orthorhombic Au8Ag3In2(1 1 0) slab (#65), 7.0 Å slab / AM05 (remark: doubtful: it includes the strain energy of another functional's geometry) / surface energy per unit area: 0.91 J/m2
tetragonal Ti3RhPt2(1 1 0) slab (#123), 8.0 Å slab / PET-OMAD-S (machine-learned potential) / surface energy per unit area: 2.16 J/m2
orthorhombic Sr2GdO4(1 0 0) slab (#55), 12.2 Å slab / DFT-r2SCAN / surface energy per unit area: 1.29 J/m2
monoclinic La3Rh2In3(0 1 0) slab (#12), 9.6 Å slab / DFT-r2SCAN / surface energy per unit area: 1.16 J/m2
tetragonal RaZnPF(1 0 0) slab (#129), 8.3 Å slab / PET-MAD-S 1.6 (machine-learned potential) / surface energy per unit area: 0.57 J/m2
Mo2C (R-3m), (11-20) surface, 8.9 Å film / PET-OMat-S (machine-learned potential) / surface energy per unit area: 2.89 J/m2
tetragonal Ta5Rh4Pt(1 1 0) slab (#123), 8.0 Å slab / DFT-r2SCAN / surface energy per unit area: 2.84 J/m2
tetragonal Ti2Ni2Sn(1 0 0) slab (#136), 6.7 Å slab / DFT-HSE06 (remark: doubtful: it includes the strain energy of another functional's geometry) / surface energy per unit area: 2.04 J/m2
orthorhombic InBiTe(0 1 0) slab (#62), 6.7 Å slab / DFT (LDA) (remark: doubtful: it includes the strain energy of another functional's geometry) / surface energy per unit area: 0.53 J/m2
tetragonal Y3PdCu2(1 0 1) slab (#123), 9.8 Å slab / DFT-PBEsol / surface energy per unit area: 1.46 J/m2
FeCo3Ni2 (C2/m), (100) surface, 10.4 Å film / MEAM (force field) / surface energy per unit area: 2.02 J/m2
monoclinic Cs4RuO4(0 1 0) slab (#12), 6.6 Å slab / DFT-HSE06 / surface energy per unit area: 0.28 J/m2